Computed values

Calculations on C on Ga's site with added H near the interface of Al2O3 on GaN(0001) (interface 1 (Al<sub>2</sub>O<sub>3</sub> on Ga-polar GaN(0001)), 1.3 Å into the GaN) with HSE06 (remark: one site in one model; the passivant doesn't stay bonded at the defect; its depth differs with its charge; not checked against measurements) yield a hydrogen binding energy relative to the interstitial 5.1 Å inside GaN, with the Fermi level at the valence band maximum of GaN (positive if bound) of 1.86 eV and a hydrogen binding energy (> 0 if bound) relative to the interstitial 5.1 Å within GaN, E<sub>F</sub> at mid-gap of GaN of 1.86 eV.